Computed values

Compound  Symmetry  Case  Functional  Average DOS within approximately ±0.4 eV of the Fermi level [states/eV per atom]
RuIr  R-3m  neutral Ru-on-Ir antisite, 32-atom cell  r²SCAN  0.941
HfTi3C3N  R3m, #160  -  GGA-PBE  0.185
Ti5C2N3  C2/m  O substituting for C, 1 in 6  GGA-PBE  0.357
C14 ZrAl2  P63/mmc  Si substituting for Al (site 1 of 2), 1 in 24  GGA-PBEsol  0.370